Computed values

r2SCAN+SOC gives a Ba dopant on a La site in Cu₃PdLa₂As₄ (space group No. 115) (1 out of 8) (remark: doubtful: it includes the strain energy of another functional's geometry) a substitution energy of 0.9 eV.

optPBE-vdW gives an As dopant on a Te site in In₂Ag₂Se₃Te (space group No. 5) (1 out of 4) a substitution energy of 1.0 eV.

optB88-vdW predicts that a Ta dopant on a Nb site in Mo₇Nb (space group No. 166) (1 out of 4) (remark: doubtful: it includes the strain energy of another functional's geometry) has a substitution energy of -0.2 eV.

HSE gives a Ge dopant on an Al site (site 2 of 3) in Al₃In₃P₅Sb (space group No. 156) (1 out of 12) (remark: doubtful: it includes the strain energy of another functional's geometry) a substitution energy of 2.0 eV.